DFT results

Calculations on RuO4 adsorbed on amorphous HfO2 with 6.7 OH per nm² (1.19 nm² cell) with transition-state theory on optB88-vdW//r2SCAN+rVV10 (remark: not checked against measurements; a structure isn't fully relaxed; one patch of a glass that a learned potential made) yield an Arrhenius activation energy of molecular desorption at 250 °C of 0.74 eV, a 150 °C rate constant for desorption as the intact molecule, as log10(k/s⁻¹) of 6.9, a 250 °C rate constant for desorption as the intact molecule, as log10(k/s⁻¹) of 8.7, a 350 °C rate constant for desorption as the intact molecule, as log10(k/s⁻¹) of 9.8 and a 450 °C rate constant for desorption as the intact molecule, as log10(k/s⁻¹) of 10.6.
With scalar-relativistic Hartree-Fock, we obtain for a two-atom system of uncharged Al and Y in free space (lowest-energy spin-unrestricted solution found) (remark: unlike r2SCAN's) a N↑ − N↓ at 0.8 Å separation of 2, a N↑ − N↓ at 1.2 Å separation of 4, a N↑ − N↓ at 1.8 Å separation of 2, a N↑ − N↓ at 2 Å separation of 4 and a N↑ − N↓ at 2.2 Å separation of 4.
Calculations on a two-atom system of uncharged Sc and Sr in free space (lowest state found, head-on (180° c.m. scattering), c.m. energies) with scalar-relativistic LDA (remark: not checked against measurements) yield a distance of closest approach r0 at E = 1 eV of 2.166 Å, a distance of closest approach r0 at E = 3 eV of 1.938 Å, a distance of closest approach r0 at E = 10 eV of 1.647 Å, a distance of closest approach r0 at E = 30 eV of 1.373 Å, a distance of closest approach r0 at E = 100 eV of 1.068 Å and a distance of closest approach r0 at E = 300 eV of 0.812 Å.
Calculations on the gas-phase reaction SnMe3I → SnMe2I + Me with PBE0-D3(BJ) yield a BDE_298 of 275.6 kJ mol⁻¹ and an entropy of reaction at 298 K and 1 bar of 165 J/(mol K).
With RPBE//rev-vdW-DF2, we obtain for atomic Cl on Cu(111) (remark: the same calculation in rev-vdW-DF2 missed its lab check) an adsorption energy E_ads (negative = bound) of -2.82 eV and a formation energy relative to HCl(g) and H2(g) of -0.62 eV.
With LAK on r2SCAN geometries, we obtain for an In atom (bonded to 6 O; 3.80 Å from the defect) at an O vacancy (charge +2; the missing O was bonded to 1 In and 2 Ga; nearest metals Ga at 1.7 Å, Ga at 1.9 Å, In at 2.2 Å, In at 3.2 Å and Ga at 3.5 Å) in amorphous InGaO_x (In/Ga = 1/2) (remark: such values missed their lab check, which had only other elements; a learned potential made the glass; the sign means little, as η is near 1) a ¹¹⁵In C_Q of 170 MHz.
Calculations on the thermal ALD cycle NiCl2 → purge → Si2H6 → purge for NiSi on the Ni/Si-terminated (111) surface of NiSi (doses: 10 Pa for 2 s then 100 Pa for 10 s, with 5 s purges) with a mean-field microkinetic model on RPBE//rev-vdW-DF2 (worse than guessing on published processes) (remark: this model missed its lab check; growth from the precursor alone may be false; some by-products' volatility is assumed; self-limited growth, off the film's composition) yield a net growth per cycle of nickel at a deposition temperature of 300 °C of 0.74 atoms/nm² and a net growth per cycle of silicon at a deposition temperature of 300 °C of 0.29 atoms/nm².
Calculations on Ta(CH3)Cl_ads → Ta(CH3)_ads + Cl_ads on aluminum-terminated Al3Ta(110) with rev-vdW-DF2 (remark: this method missed its lab check) yield a transition-state energy relative to the adsorbed reactant of 0.80 eV.
With RPBE at r2SCAN's lattice, we obtain for the C_Si–V_N pair in β-Si3N4 (defect charge +1, Cs point symmetry) a mean C–N distance (defect C to 3 N neighbours) of 1.395 Å.
With scalar-relativistic LDA, we obtain for a two-atom system of uncharged Ar and Nb in free space (ΔE = E_pair − ΣE_atom, lowest electronic state identified) (remark: not checked against measurements) a V(r = 0.25 Å) of 7979.0 eV, a V(r = 0.3 Å) of 5250.5 eV, a V(r = 0.35 Å) of 3660.7 eV, a V(r = 0.4 Å) of 2570.0 eV, a V(r = 0.45 Å) of 1827.4 eV and a V(r = 0.5 Å) of 1340.1 eV.
With r2SCAN-D4//PBE0-D3(BJ), we obtain for the gas-phase reaction ZnCl(OtBu) → Zn(OtBu) + Cl a BDE_298 of 434.0 kJ mol⁻¹.
With HSE, we obtain for oxygen vacancy near the a-SiO2/a-InGaZnO4 interface (model 2) (a-SiO2 side, 1.8 Å from interface 2, local coordination 1 In + 1 Si) (remark: one site in one model; a metastable level; this method missed its lab check; includes rebonding) an unrelaxed trap level (0 → +1, initial-state geometry) above the valence band top of amorphous InGaZnO4 of 0.09 eV, a Franck-Condon relaxation energy in charge state +1 after the vertical transition from 0 of 2.11 eV and a ΔQ between the relaxed geometries of charge states +1 and 0 of 19.3 amu^½ Å.
Calculations on the gas-phase reaction HiPr-amd → CH3CH(CH3)NC(CH3)NC(CH3)CH3 + H2 (HiPr-amd: N,N'-diisopropylacetamidine) with optB88-vdW//PBE0-D3(BJ) (remark: the same calculation in ωB97M-V missed its lab check on main-group barriers) yield an activation enthalpy at 298 K (one step) of 183.1 kJ mol⁻¹.
With HSE06 (partly with r2SCAN force constants) + T-matrix and Boltzmann transport, we obtain for Ti on Ga's site in ZnInGaO4 (R3m) (ordered model, charge +1, no free-carrier scattering, 1e20 defects/cm³, averaged over directions) (remark: the same calculation in r2SCAN missed its lab check on dopants that give free carriers; the defect's scattering is probably a little low; the real, disordered material conducts heat much less well) a phonon thermal conductivity at 300 K with defect-induced force-constant changes but no mass difference of 24.7 W/m·K.
With r2SCAN-D4/SMD//B3LYP-D4, we obtain for HF2⁻-induced splitting of GeCl(OH)2-OGeH3 (GeO2 model cluster) at its Ge–O bond under aqueous conditions (microsolvated by 3 extra waters, 1 mol/L etchant, associative route) (remark: this method missed its lab check) a free energy of the product complex with respect to the isolated reactants at 25 °C of -17.2 kJ mol⁻¹.
With r²SCAN, we obtain for interstitial Cu in α-quartz SiO2 (P3221) (net spin 0 μB at charge +1 and 1 μB at charge 0) (remark: one charge is never the lowest (negative U); one vibration describes it poorly; from an extrapolated curve; such barriers missed their lab check, and real ones can be far lower) a ΔEb for electron capture, q = +1 (classical, from potential energy curves along the configuration coordinate) of 0.08 eV, a Marcus barrier for electron capture in charge state +1 of 0.14 eV and a ΔEb for h⁺ capture (Marcus), initial charge state 0 of 1.14 eV.
With B3LYP-D4/C-PCM, we obtain for the second transition state in the aqueous cleavage of the Si-O bond of SiF3-OSi(CH3)3 (a cluster model of a silylated oxide or low-k film) by HF (3 further explicit waters, etchant at 1 mol/L, associative path; at this point: Si-O forms and 2 H transfers) an internuclear distance of the scissile Si–O bond to the leaving group of 1.698 Å, an imaginary-mode frequency νi (magnitude) of 63 1/cm, an internuclear distance of the nascent Si–O bond of 2.866 Å and a ∠(incoming group···central atom–leaving group) of 76 °.
Calculations on the point defect Mo_C in 4H-SiC (Wyckoff 2b site with 4 Si neighbours, mean distance 1.88 Å, under the most favourable growth conditions, Δμ_Mo = -0.31 eV and Δμ_C = -0.04 eV relative to the elemental phases) with r2SCAN with HSE06 band edges (remark: not converged with the cell's size; not checked against measurements) yield a formation energy (charge +2, Fermi level at VBM) of 5.52 eV, a formation energy (charge +1, Fermi level at VBM) of 6.82 eV, a formation energy (charge 0, Fermi level at VBM) of 8.62 eV, a formation energy (charge -1, Fermi level at VBM) of 11.64 eV, a formation energy (charge -2, Fermi level at VBM) of 14.98 eV and a ΔHf (EF = E_VBM + Eg/2) of 8.38 eV.
With B2GP-PLYP-D3(BJ)//ωB97X-D3(BJ), we obtain for the gas-phase dissociative electron attachment e⁻ + PH2(SiMe3) → PH(SiMe3)⁻ + H (remark: not checked against measurements) a thermochemical threshold at 0 K of 1.79 eV.
Calculations on wurtzite GaN with Be on 18.8% of the cation sites and compensating vacancies on 6.25% of the N sites (stress-free, one quasi-random Ga39Be9N45 cell, uniform polarization reversal through the layered hexagonal structure) with r2SCAN+rVV10 yield a mean distance moved by the anions relative to the cations of 1.241 Å and a mean effective charge of an anion over its switching displacement of -2.93 e.
With detailed balance with unit sticking on optB88-vdW//rev-vdW-DF2, we obtain for adsorbed MoO2Cl2 on β-phase Mo2N(001) with a mixed Mo–N termination (remark: the same calculation in rev-vdW-DF2 missed its lab check on binding energies) a base-10 logarithm of the desorption rate constant in s⁻¹ at 200 °C of -38.3, a base-10 logarithm of the desorption rate constant in s⁻¹ at 300 °C of -28.4 and a base-10 logarithm of the desorption rate constant in s⁻¹ at 400 °C of -21.4.
With LAK with a full core hole on r2SCAN geometries, we obtain for the mean spectrum of 8 random O atoms in non-crystalline In–Ga–Zn oxide with [In]:[Ga]:[Zn] = 1:1:4 (undefected host, quenched structure no. 1, broadening width 1 eV, energies corrected to reproduce the experimental peak in ZnO) (remark: such values missed their lab check; a learned potential made the glass) a leading-edge position of the O K-edge XAS at σ_abs = 0.25 Mb of 531.81 eV, an O K-edge XAS intensity-weighted average energy (IWAE, 528–548 eV) of 538.57 eV and an energy of the absorption maximum in the single-peaked O K-edge spectrum of 535.5 eV.
With binary-encounter-Bethe (BEB) theory on Hartree-Fock orbitals with an ωB97M-V threshold, we obtain for gaseous SnH(OMe)3 (name: hydridotrimethoxotin) (remark: not checked against measurements) a total EI cross section (100 eV) of 16.0 Å², a total EI cross section (200 eV) of 13.2 Å², a total EI cross section (500 eV) of 7.92 Å² and a total EI cross section (1000 eV) of 4.85 Å².
Calculations on the reaction Mg* + Cl* + CH4(g) → Mg(CH3)* + HCl(g) at a top Mg atom (originally bonded to 5 Cl) on MgCl2(10-14) (surface area of 1.56 nm² per cell) with RPBE//r2SCAN+rVV10 (remark: not checked against measurements) yield a ΔE_uptake of the ligand of 2.70 eV.
Calculations on Si-Si bond cleavage by aqueous HF2⁻ in the Si(OSiH3)2(SiH3)-SiH3 cluster model of silicon beneath its native oxide (microsolvated by 3 extra waters, 1 mol/L etchant, associative route) with PBE0-D3(BJ)/SMD//B3LYP-D4 (remark: this method missed its lab check; B3LYP-D4 and ωB97M-V disagree, so the saddle may be misplaced) yield a ΔG‡(25 °C, largest rise from reactants or any earlier minimum) of 66.9 kJ mol⁻¹ and a log10 of the Eyring rate constant per bond (s⁻¹) at 25 °C and 1 M etchant of 1.1.
With optB88-vdW//rev-vdW-DF2, we obtain for the reaction Co(Me-amd)* → Co* + Me-amd* on Si-terminated CoSi2(111) (Me-amd: N,N'-dimethylacetamidinate) (remark: this method puts whole depositions too far uphill) a reaction energy with each species adsorbed separately of 0.38 eV.
With r2SCAN+rVV10, we obtain for one W atom on free-standing monolayer 1H-MoS2 with Nb in place of one Mo (where it lands) (remark: this method missed its lab check) a normal distance to the central plane of the 2D layer of 2.91 Å.
Calculations on AlCl4 adsorbate on Al3Ti(110), Al-terminated with optB88-vdW//rev-vdW-DF2 (remark: the same calculation in rev-vdW-DF2 missed its lab check; some starts fell apart, so it may be short-lived) yield an E_form (ref. Al(s), HCl(g), H2(g)) of -6.49 eV.
With harmonic transition-state theory on optB88-vdW//rev-vdW-DF2, we obtain for the reaction Al(acac)* → Al* + acac* on Al/Rh-terminated RhAl(110) (acac: acetylacetonate) (remark: the same calculation in rev-vdW-DF2 missed its lab check on barriers; the saddle has no imaginary mode on a rigid slab; the barrier may be too low, as DFT didn't follow the whole path; DFT didn't follow the whole path) a 200 °C forward rate constant, log10(k/s⁻¹) of -12.2, a 300 °C forward rate constant, log10(k/s⁻¹) of -8.1, a 400 °C forward rate constant, log10(k/s⁻¹) of -5.2 and a log10(k_rev/s⁻¹) at 300 °C, per site at unit coverages of 6.7.
With HSE06 ΔSCF, we obtain for an O atom (bonded to 2 Si at 1.62 to 1.63 Å with an angle of 143°; 5.2 Å from the defect's centre; 4.5 Å into the amorphous SiO2 from the interface) at an O vacancy (charge 0; 4.6 Å into the amorphous SiO2 from the interface) in a stack of o-Hf0.5Zr0.5O2(100) on a-SiO2 (remark: atoms' shifts narrowly missed their lab check; one small model of the interface; the alloy is an ordered stand-in; includes this model's interface dipole) a core-level O 1s binding-energy shift (relative to the mean line inside the orthorhombic Hf0.5Zr0.5O2 without the defect) of 1.68 eV.
With harmonic transition-state theory on r2SCAN+rVV10//rev-vdW-DF2, we obtain for decomposition of I2* to 2 I* on Si-terminated NbSi2(10-12) (remark: the same calculation in rev-vdW-DF2 missed its lab check on barriers; the saddle is mainly another motion than the bond's breaking) a 200 °C forward rate constant, log10(k/s⁻¹) of 11.7, a 300 °C forward rate constant, log10(k/s⁻¹) of 11.8, a 400 °C forward rate constant, log10(k/s⁻¹) of 11.8, a log10(k_rev/s⁻¹) at 300 °C, per site at unit coverages of -13.7 and a log10 of the reactive sticking probability at 300 °C of 0.0.
With LDA, we obtain for Si-substituted Pca2₁ ZrO2, 3.12% of cation sites (σ = 0, one Zr31SiO64 SQS supercell, coherent polarization reversal with polar/spacer layer exchange) (remark: the same calculation in r2SCAN+rVV10 missed its lab check; real films switch at far lower fields) a homogeneous-switching coercive field from the path's steepest slope, forward of 8.1 MV/cm and a backward intrinsic coercive field (maximum-slope estimate from the switching path) of 8.1 MV/cm.